DFT results

HSE06 run on high-pressure clinoenstatite (MgSiO3), -1% biaxial strain in the (100) plane finished: lowest photon energy hν with α ≥ 10 μm⁻¹ = 8.213 eV, optical reflectivity at a wavelength of 589 nm = 5.610 %, n(589 nm) = 1.621, imaginary part of the refractive index at 589 nm = 0.000, n(193 nm) = 1.762, imaginary part of the refractive index at 193 nm = 0.000 [lab value: unstrained MgSiO3 (clinoenstatite): refractive index 1.66 (at 589 nm, single value)]
r2SCAN run on Mg2SnCdO4 (space group Pmm2) finished: lowest photon energy hν with α ≥ 10 μm⁻¹ = 1.657 eV, optical reflectivity at a wavelength of 589 nm = 18.80 %, n(589 nm) = 2.329, imaginary part of the refractive index at 589 nm = 0.624, n(193 nm) = 1.789, imaginary part of the refractive index at 193 nm = 0.993
B1WC run on chalcopyrite InAgSe2, +1.6% uniaxial strain along [001] finished: lowest photon energy hν with α ≥ 10 μm⁻¹ = 2.191 eV, optical reflectivity at a wavelength of 589 nm = 24.73 %, n(589 nm) = 2.910, imaginary part of the refractive index at 589 nm = 0.420, n(193 nm) = 2.340, imaginary part of the refractive index at 193 nm = 1.498 [lab value: unstrained InAgSe2 (chalcopyrite, I-42d): refractive index 2.62 (at 10600 nm)]
r2SCAN run on ZnRhCa2O6 (space group C2/m) finished: lowest photon energy hν with α ≥ 10 μm⁻¹ = 0.773 eV, optical reflectivity at a wavelength of 589 nm = 20.21 %, n(589 nm) = 1.668, imaginary part of the refractive index at 589 nm = 1.115, n(193 nm) = 1.353, imaginary part of the refractive index at 193 nm = 0.726
r2SCAN run on chalcopyrite AlCuS2 (space group I-42d), -1% biaxial strain in the (110) plane finished: lowest photon energy hν with α ≥ 10 μm⁻¹ = 3.444 eV, optical reflectivity at a wavelength of 589 nm = 20.74 %, n(589 nm) = 2.672, imaginary part of the refractive index at 589 nm = 0.000, n(193 nm) = 2.658, imaginary part of the refractive index at 193 nm = 1.004 [lab value: unstrained AlCuS2 (chalcopyrite, I-42d): refractive index 2.4]
DSH run on HgPb2O2Cl2 (space group C2/m), +2.4% biaxial strain in the (010) plane, other dimensions held finished: lowest photon energy hν with α ≥ 10 μm⁻¹ = 4.624 eV, optical reflectivity at a wavelength of 589 nm = 13.23 %, n(589 nm) = 2.144, imaginary part of the refractive index at 589 nm = 0.000, n(193 nm) = 2.483, imaginary part of the refractive index at 193 nm = 1.383
HSE06 run on Mg3HgSSe3 (space group Pm) finished: lowest photon energy hν with α ≥ 10 μm⁻¹ = 3.375 eV, optical reflectivity at a wavelength of 589 nm = 16.44 %, n(589 nm) = 2.364, imaginary part of the refractive index at 589 nm = 0.002, n(193 nm) = 2.694, imaginary part of the refractive index at 193 nm = 1.216
HSE06 run on ZnLuAlSe4 (space group I-4) finished: lowest photon energy hν with α ≥ 10 μm⁻¹ = 4.162 eV, optical reflectivity at a wavelength of 589 nm = 19.03 %, n(589 nm) = 2.547, imaginary part of the refractive index at 589 nm = 0.000, n(193 nm) = 2.462, imaginary part of the refractive index at 193 nm = 2.044
PBEsol run on LuSiNO2 (space group Imma) finished: lowest photon energy hν with α ≥ 10 μm⁻¹ = 4.738 eV, optical reflectivity at a wavelength of 589 nm = 17.54 %, n(589 nm) = 2.441, imaginary part of the refractive index at 589 nm = 0.001, n(193 nm) = 2.971, imaginary part of the refractive index at 193 nm = 1.215
r2SCAN run on Li4BaSb2 (space group R-3m), +2.25% shear strain between [0001] and [11-20] finished: lowest photon energy hν with α ≥ 10 μm⁻¹ = 1.891 eV, optical reflectivity at a wavelength of 589 nm = 36.90 %, n(589 nm) = 3.776, imaginary part of the refractive index at 589 nm = 1.061, n(193 nm) = 0.958, imaginary part of the refractive index at 193 nm = 1.891
sX-LDA run on CuBSSe (space group Cc) finished: lowest photon energy hν with α ≥ 10 μm⁻¹ = 3.583 eV, optical reflectivity at a wavelength of 589 nm = 24.30 %, n(589 nm) = 2.944, imaginary part of the refractive index at 589 nm = 0.000, n(193 nm) = 2.177, imaginary part of the refractive index at 193 nm = 1.339
v2-sregTM run on Cd3HgS4 (space group Amm2), -0.75% biaxial strain in the (010) plane finished: lowest photon energy hν with α ≥ 10 μm⁻¹ = 2.487 eV, optical reflectivity at a wavelength of 589 nm = 20.75 %, n(589 nm) = 2.633, imaginary part of the refractive index at 589 nm = 0.302, n(193 nm) = 2.221, imaginary part of the refractive index at 193 nm = 1.484